Computed values

Q: What does r²SCAN+rVV10 give for the reaction Ca* + 2 F* + HBr(g) → Ca vacancy + CaFBr(g) + HF(g) at a top Ca atom (originally bonded to 7 F) on (111) facet of CaF2 (periodic surface cell, 1.52 nm² in area) (remark: this method missed its lab check on which materials etch)?
A: The overall reaction energy per atom removed is 6.17 eV.

Q: What does HSE06 on r²SCAN geometries give for InGaZnO4 (R3m) containing 3.1×10²¹ cm⁻³ of La_In defects (25% of In sites) (ordered uncharged dopants in a crystal with separate gallium and zinc layers, r2SCAN-optimized lattice of the undoped material, spin-orbit effects ignored) (remark: not checked against measurements)?
A: The dopant scattering potential for electrons (rms matrix element times cell volume, between states 1.12 Å⁻¹ apart and 2.69 eV from the band edge) is 19 eV Å³.

Task: estimate the RPBE//rev-vdW-DF2 result for CCN adspecies on the Si-terminated (011) surface of IrSi (cell axes b < a < c) (remark: the same calculation in rev-vdW-DF2 missed its lab check).
Answer: formation energy (against CH4(g), NH3(g) and H2(g)) 5.36 eV

Q: What does r²SCAN+rVV10 give for the band of the Si-Br stretch of Br bonded to Si (mixed with the motion of the slab's own bonds; 8 modes per cell) on dimerized Si(100) slab (2×1 reconstruction, one terminal Br per dimer atom) (computational cell 1.2 nm² in area) (remark: less sure, as it couples to atoms that were held)?
A: The harmonic wavenumber (intensity-weighted mean) is 473 cm-1.

Task: estimate the a collision-limit estimate on ωB97M-V//PBE0-D3(BJ) result for the gas-phase reaction Cu(hfac)(OH2) → Cu(hfac) + H2O (hfac: hexafluoroacetylacetonato) (remark: not checked against measurements).
Answer: log10 of an upper bound on the high-pressure rate constant in s⁻¹ (200 °C) 7.6, log10 of an upper bound on the high-pressure rate constant in s⁻¹ (300 °C) 9.2 and log10 of an upper bound on the high-pressure rate constant in s⁻¹ (400 °C) 10.2

Q: What does r²SCAN+rVV10 on rescaled rev-vdW-DF2 geometries give for Ta in place of one Al atom in the top plane of the Al(111) surface (remark: the same calculation in rev-vdW-DF2 missed its lab check on pure metals)?
A: The substitution energy (Ta taken from solid Ta, Al returned to solid Al) is -0.09 eV and the segregation energy (from the like site 4.7 Å deep, negative if this site is favored) is 0.86 eV.

Q: What does r²SCAN-D4//rev-vdW-DF2 give for the vaporization of solid ZrF4 according to 2 ZrF4(s) → Zr2F8(g) (framework structure, space group P42/m, 8 formula units per primitive cell) (remark: the same calculation in rev-vdW-DF2 missed its lab check on differences between like compounds)?
A: The static sublimation energy (no vibrations) is 375.7 kJ/mol and the sublimation enthalpy at 298 K is 371.7 kJ/mol.

Task: estimate the scalar-relativistic ωB97M-V result for the isolated neutral Ca–Pd diatomic system (lowest-energy state found, classical scattering from the repulsive branch, as a function of c.m. collision energy) (remark: not checked against measurements).
Answer: momentum-transfer cross section (at 100 eV) 3.87 Å², momentum-transfer cross section (at 300 eV) 2.43 Å², momentum-transfer cross section (at 1000 eV) 1.35 Å² and momentum-transfer cross section (at 3000 eV) 0.674 Å²